| crystal | symmetry | system | method | remark | result |
|---|---|---|---|---|---|
| H/InP(110) with 12.2 H atoms nm⁻² adsorbed on the originally clean surface | - | lateral cell area of 1.47 nm² | r²SCAN+rVV10 | a rebuilt layer, which a real surface needn't reach | no. of broken back bonds (whole cell) 3 |
| TiCl4 + (CH3)3CNH2 → Ti((CH3)3CNH)Cl3 + HCl (protonolysis, gas phase) | - | - | PW6B95-D3(BJ)//ωB97X-D3(BJ) | the same calculation in ωB97M-V missed its lab check on activation energies | Δ‡H at 298 K (singlet PES, referenced to separated reactants) 52.6 kJ mol⁻¹ |
| one Ga atom on free-standing pristine monolayer 1T-HfS2 | - | - | HSE06+rVV10 on r²SCAN+rVV10 geometries | the same calculation in r2SCAN+rVV10 missed its lab check; may not be converged | energy at the penetration transition state, referenced to the free atom 2.10 eV |
| an adlayer of RhCp on Rh(211) | - | 1.78 nm² cell | r²SCAN+rVV10//rev-vdW-DF2 | not checked against measurements; the slab's lower magnetic state isn't used | adsorbate formation energy averaged over the layer, 4.5 nm⁻², with chemical potentials set by Rh(s), CH4(g) and H2(g) 5.31 eV |
| (CH3)2NNH2 on the (110) surface of molybdenum precovered with 1.8 CH2CHCHCH2 species per nm² | - | simulation cell of 1.12 nm² in the surface plane | RPBE//rev-vdW-DF2 | the same calculation in rev-vdW-DF2 missed its lab check on clean surfaces | adsorption energy, with more negative values meaning stronger binding -0.10 eV; change in E_ads with respect to the pristine surface (positive = less strongly bound) 0.52 eV |
| O vacancy next to 2 substitutional N on 2 neighboring O sites, near the interface of amorphous Al2O3 on amorphous InGaZnO4 | - | 0.2 angstroms inside the InGaZnO4 (amorphous) from interface 1 | HISS | one site in one model; includes a wider rearrangement of the stack; an unsure charge correction; the same calculation in HSE06 missed its lab check | (+4/0) charge transition level above the VBM of amorphous InGaZnO4 3.11 eV |
| free-standing (101) slab of polar orthorhombic (Pca21) HfO2 with 8 cation layers | - | polar axis ∥ c, biaxial strain ε = +1.5%, uncapped | r²SCAN+rVV10 | not checked against measurements; it may have no barrier to the lower form; only metastable | distance between cation planes 7 and 8, counting from the positively polarised side 1.536 Å |
| the reaction Ni(CH2CHCH2)2(g) + SiH3CH3(g) → NiSi(s) + 7/2 C2H2(g) + 9/2 H2(g) | - | - | CCSD(T) with measured sublimation enthalpies and rev-vdW-DF2's formation energy of the solid | - | Δ_rH(298 K) 5.85 eV |
| adsorbed Ir(CH2CHCH)(CO)3 on the Si-terminated (011) facet of IrSi (axes chosen so that b < a < c) | - | - | r²SCAN+rVV10//rev-vdW-DF2 | the same calculation in rev-vdW-DF2 missed its lab check; some starts fell apart, so it may be short-lived | reaction energy to form it from solid iridium and gaseous CH4, H2O and H2 8.29 eV |
| the first transition state in the aqueous cleavage of the Si-Ge bond of Si(OSiH3)2(GeH3)-GeH3 (a cluster model of SiGe under its native oxide) by water | - | 3 further explicit waters, in pure water, direct path with no adduct; at this point: Si-O forms, Si-Ge breaks and H transfer | B3LYP-D4/C-PCM | - | Si-Ge bond distance (bond to the leaving group) 3.557 Å; magnitude of the imaginary wavenumber 279 cm^-1; internuclear distance of the nascent Si–O bond 1.717 Å; entering group–reaction centre–leaving group angle 176 degrees |
| first transition state for cleavage of the Ga–O bond in the Ga2O3 cluster model Ga(OH)2(H2O)-OGa(OH)2(H2O) by H2PO4⁻ in aqueous solution | - | 3 further explicit waters, etchant at 1 mol/L, a path on which the metal first binds the new group; at this point: Ga-O forms | B3LYP-D4/C-PCM | - | Ga-O bond distance (bond to the leaving group) 1.891 Å; magnitude of the imaginary wavenumber 75 cm^-1; internuclear distance of the nascent Ga–O bond 2.718 Å; entering group–reaction centre–leaving group angle 65 degrees |
| PH* + * → H* + P* on Co/Si-terminated CoSi(100), with * a surface site | - | - | rev-vdW-DF2 | this method missed its lab check | E_a from the adsorbed reactant 0.01 eV |
| CdHf | No. 129 | relaxed using the r2SCAN functional | LAK | - | average Fermi velocity 6.97 ×10⁵ m/s |
| the reaction SiBr2CH3* → CH3* + SiBr2* on Si-terminated tetragonal MoSi2(112) | - | - | rev-vdW-DF2 | not checked against measurements | ΔE_r (each adsorbed species calculated separately) -0.18 eV |
| IrHCl → IrH + Cl (gas phase) | - | - | ωB97M-V//ωB97X-D3(BJ) | not checked against measurements | energy required to break the bond at T = 0 K 3.41 eV |
| SiF2I2 adsorbed on Ni-terminated δ-Ni2Si(100) (axes b < a < c) | - | - | optB88-vdW//rev-vdW-DF2 | the same calculation in rev-vdW-DF2 missed its lab check on binding energies | G_ads (harmonic), 10 Pa, 200 °C -0.13 eV; G_ads (harmonic), 10 Pa, 300 °C 0.14 eV; G_ads (harmonic), 10 Pa, 400 °C 0.40 eV |
| O/Ru(0001) with 23.8 O atoms nm⁻² adsorbed on the originally clean surface | - | lateral cell area of 0.76 nm² | r²SCAN+rVV10 | a rebuilt layer, which a real surface needn't reach; r2SCAN+rVV10's magnetism here may be an artefact | average Bader charge before modification on lifted surface Ru bonded to 5 added O -0.06 e; mean q_Bader(Ru) after modification, lifted surface Ru bonded to 5 added O atoms 1.89 e; pre-modification mean bond distance of intact back bonds to Ru for lifted surface Ru coordinated by 5 added O 2.697 Å; avg. d(Ru–Ru) of intact backbonds after modification (lifted surface Ru bound to 5 added O) 2.869 Å |
| clean TiN(100) slab versus an a-Si3N4 slab with mixed termination (4.3 NH2 + 4.3 NH per nm²) | - | initial uptake of RuO4 after the inhibitor pivalic acid (100 Pa; a layer with a one-molecule gap in each cell wherever it stays), P_prec = 10 Pa | transition-state theory on optB88-vdW//r²SCAN+rVV10 (no better than guessing on published processes) | r2SCAN+rVV10 missed its lab check on sticking probabilities; first steps on ideal surfaces, not a film's selectivity; one patch of a glass that a learned potential made; the slab has a lower form; this approach missed its lab check on selectivity; uptake on Si3N4 is rough; uptake on TiN(100) is rough | base-10 logarithm of the TiN(100)-to-Si3N4 uptake rate ratio at 150 °C 9.0; base-10 logarithm of the TiN(100)-to-Si3N4 uptake rate ratio at 250 °C 8.0; base-10 logarithm of the TiN(100)-to-Si3N4 uptake rate ratio at 350 °C 7.6 |
| amorphous InGaZnO4 | - | O atom (bonded to 1 In, 1 Ga and 1 Zn; 3.03 Å from the defect) at interstitial H (charge -1; as H on metal; nearest metals Zn at 1.7 Å, Ga at 1.7 Å, Ga at 3.1 Å, In at 3.4 Å and In at 3.4 Å) | r2SCAN | such values missed their lab check; a learned potential made the glass; usually not the lowest form at this charge; includes a lasting rearrangement of the glass | ¹⁷O quadrupolar coupling constant C_Q 5.79 MHz; EFG asymmetry parameter η 0.17 |
| Si40C44H60 model of a-SiC:H at 42 at% H | - | one NO molecule, energetically preferred site in one glass model, centered 2.11 Å from the nearest atom of the unperturbed network, closest approach N–H at 1.88 Å | rev-vdW-DF2 on r²SCAN+rVV10 geometries | not checked against measurements; the glass is a bond-switching model; the search can miss sites where the gas takes an electron or reacts | solution energy E_sol (gas-phase reference, negative = bound) -0.23 eV |
| hydroxylated α-Al2O3(0001) surface (15.3 bridging OH nm⁻²) | - | reaction (O)2AlEt* + H2O → (O)2Al(OH)* + C2H6 (co-reactant's ligand exchange; following O-H* + AlEt3 → O-AlEt2* + C2H6 and then O-H* + O-AlEt2* → (O)2AlEt* + C2H6; the grafted Al is bonded to one Al, two O and one OH of the surface), 1.37 nm² slab cell | ωB97M-V//r²SCAN+rVV10 | r2SCAN+rVV10 missed its lab check on barriers; a higher saddle may lie on the way; the saddle covers only a later part of the step | ΔE‡ (from the adsorbed state) 0.86 eV; ΔE_TS with reactants at infinite separation as reference 0.22 eV; barrier for the back reaction of the adsorbed products 1.45 eV |
| F-terminated amorphous SiO2 (4.1 F nm⁻²) | - | reaction HfCl4 → HfCl3* + Cl* (opening one of the surface's Si-O bonds), lateral cell area: 1.45 nm² | HSE06-D3(BJ)//r²SCAN+rVV10 | not checked against measurements; one patch of a glass that a learned potential made; the slab has a lower form | reaction energy before product desorption, relative to the separated reactants -0.78 eV |
| fifth transition state in the aqueous cleavage of the Si-N bond of Si(NH2)3-NHSiF3 (a cluster model of silicon nitride) by acid hydrolysis with H3O⁺ | - | 3 further explicit waters, etchant at 1 mol/L, associative path; at this point: Si-N breaks and H transfer | ωB97M-V/SMD//B3LYP-D4 | - | Wiberg bond index of the Si–N bond to the leaving group 0.10; intrinsic atomic orbital partial charge on the central silicon atom 1.81 e; intrinsic atomic orbital (IAO) charge of the departing nitrogen -1.25 e |
| the Σ7 (111) twist grain boundary in fluorite NiSi2 | - | - | r²SCAN + Landauer transport | this method missed its lab check on pure metals' clean boundaries | Sharvin-corrected specific resistance 3.89 fΩ m²; mean electron reflection probability 69.0 %; Landauer conductance per unit cross-sectional area 0.1773 ×10¹⁵ S/m² |